DFT results

PBE0-D3(BJ)/SMD//B3LYP-D4 run on reaction of the F⁻ anion with Si(OH)3–OSiF3 (model compound for SiO2) that cleaves the Si–O linkage in water, 3 further explicit waters, etchant at 1 mol/L, associative path (remark: this method missed its lab check) finished: ΔG of the reactant complex vs. separated reactants (25 °C) = 0.2 kJ/mol, Gibbs free energy of the first transition state (Si-F bond formation) relative to the separated reactants at 25 °C = 29.8 kJ/mol, G_rel of the intermediate (adduct, 25 °C, separated reactants as reference) = 5.1 kJ/mol, ΔG‡(TS2) with respect to the separated reactants for Si–O bond scission at 25 °C = 28.0 kJ/mol, product-complex free energy at 25 °C, referenced to the free reactants = -15.8 kJ/mol
r²SCAN+rVV10 run on Si(100)-(2×1), with one NH2 and one H on each dimer, and every NH2 on the same side of the row, C atom (bonded to H and 2 C; one of 3 alike) of intact adsorbed MgCp2, coverage 0.85 per nm² (remark: partly dissociated, with a bond stretched by over 18%) finished: d_C-H = 1.08 Å, C-C bond distance = 1.41 Å, z coordinate relative to the highest non-hydrogen atom of the slab without adsorbate = 1.8 Å
r²SCAN+rVV10 run on the C54 TiSi2(001) / one sheet of h-BN / C54 TiSi2(001) junction, listed from the bottom up, matched at 1:4:1 surface cells, strained by up to 2.8%, each crystal's close-packed rows turned from the last one's by 29° then 29°, with a the shortest axis and c the longest, taking the sheet's zigzag rows (remark: the same calculation in r2SCAN missed its lab check; an idealized interface) finished: work of adhesion (between the h-BN and the upper TiSi2) = 0.54 J/m²
r²SCAN run on Ge-doped GaAs (F-43m, 6.25% of As sites substituted, 1.4×10²¹ cm⁻³), periodic array of neutral dopants, at the undoped r2SCAN lattice, no spin-orbit coupling (remark: not checked against measurements) finished: hole Fermi energy measured down from the top of the valence band = 0.315 eV, height of the conduction-band minimum (CBM) above the Fermi energy = 1.189 eV
r²SCAN+rVV10//rev-vdW-DF2 run on reaction Al(CH3CH(CH2)CH3)(iPr-amd)* → Al(CH3CH(CH2)CH3)* + iPr-amd* on Al/Co-terminated CoAl(110), iPr-amd: N,N'-diisopropylacetamidinate (remark: the same calculation in rev-vdW-DF2 missed its lab check; the slab's lower magnetic state isn't used) finished: transition-state energy relative to the adsorbed reactant = 0.51 eV
r²SCAN + transition-state theory run on interstitial H in amorphous In-Zn oxide (In:Zn = 1:1), mean over samples (remark: a learned potential made the glass; the activation energy is too high, to judge by measurements) finished: log10 defect diffusivity (cm²/s), 100 °C, E_F at conduction band minimum, trapping at q = -1 = -17.3, log10 defect diffusivity (cm²/s), 200 °C, E_F at conduction band minimum, trapping at q = -1 = -14.0, log10 defect diffusivity (cm²/s), 300 °C, E_F at conduction band minimum, trapping at q = -1 = -11.9, log10 defect diffusivity (cm²/s), 400 °C, E_F at conduction band minimum, trapping at q = -1 = -10.4
transition-state theory on r²SCAN+rVV10 run on OH-terminated amorphous Al2O3 (7.2 OH nm⁻²), reaction [C5H9O2]* + MoCl5 → Cl* + [C5H9O2]MoCl4 at a full inhibitor layer of pivalic acid (bound by tBuCOOH + OH* → C5H9O2* + H2O; 3.6 per nm²), less one molecule per cell,, 1.11 nm² cell, gas at 10 Pa (remark: not checked against measurements; from a constrained structure, not a true saddle; one patch of a glass that a learned potential made; the slab has a lower form; with estimated vibrations) finished: log10 of the first-order pre-exponential factor for reaction of the adsorbed species in s⁻¹ at 400 °C = 10.3, log10 of the rate constant from the adsorbed state in s⁻¹ at 400 °C = 1.7
ωB97M-V/SMD//B3LYP-D4 run on transition state 2 of the aqueous-phase GaCl2(H2O)-PH2 + H3PO4 reaction (Ga–P scission, cluster model of GaP), 3 further explicit waters, etchant at 1 mol/L, a path on which the metal first binds the new group; at this point: 2 H transfers finished: WBI of the Ga–P bond to the leaving group = 0.81, central Ga atomic charge (IAO) = 0.83 e, IAO atomic charge on the departing P atom = 0.06 e